crystal; space group; system; theory; remark; result; experiment
cubic palladium ditelluride; Pa3̄; under 4 GPa; DFT (PBEsol); -; softest optical mode frequency at q = 0 (negative if unstable) 52.83 cm⁻¹; -
monoclinic W₂GeSi₃; Pm; [001] axis strained uniaxially by -1.5%; DFT (r2SCAN); -; calculated band gap Eg 0.0 eV; -
AlN; Fm-3m; -1% biaxial strain in the (001) plane; DFT (PBE); -; "density ρ 4.089 g/cm^3; average nearest-neighbour interatomic distance 2.014 Å; shortest center-to-vertex distance in the N coordination polyhedron 2.014 Å; longest N–neighbour distance in the first coordination sphere 2.051 Å; out-of-plane strain normal to (001) 0.818 %"; unstrained AlN (P63mc): density = 3.3 g/cm³ (ceramic, 99% purity)
cubic Laves phase LuAl2; Fd-3m; on the lattice of ScAl2; DFT (PBEsol); -; electronic density of states near the Fermi level (within about 0.2 eV) 0.583 states/eV per atom; -
monoclinic In₂YAl₃N₆; Cm; (001) plane strained biaxially by -1%; DFT (PBEsol); -; "cell length a 12.22 Å; cell parameter along the b axis 3.310 Å; lattice parameter c 7.902 Å; density ρ 5.168 g/cm^3; average nearest-neighbour interatomic distance 1.955 Å; shortest center-to-vertex distance in the Y coordination polyhedron 2.156 Å"; -
spinel cadmium thioaluminate; -; -; DFT (PBEsol); -; enthalpy of formation -1.0 eV atom⁻¹; -
tetragonal AgAl₃; P4/mmm; -; DFT (r2SCAN); without LO-TO splitting; highest optical phonon frequency at Γ 303 cm⁻¹; -
monoclinic ZrTiSn₂Se₈; P2/m; -; PBE+D3(BJ); -; average distance from the Se site to its 3 nearest neighbors 2.681 Å; -
HfMo; P-6m2; -; DFT (LDA); doubtful: it includes the strain energy of another functional's geometry; enthalpy of formation 0.4 eV atom⁻¹; -
rhombohedral Ge₇Si₃; R3m; -; PET-OMat-S (machine-learned potential); -; softest optical mode frequency at q = 0 (negative if unstable) 49.35 cm⁻¹; -
Ag5AuIn2; C222; -0.8% uniaxial strain along [010]; PET-OMat-S (machine-learned potential); -; "strain energy 0.129 meV/atom; uniaxial stress (+ tensile, − compressive) -0.174 GPa"; -
GeSi3; P3m1; -; GW (G0W0 from LDA); -; calculated direct band gap 1.138 eV; -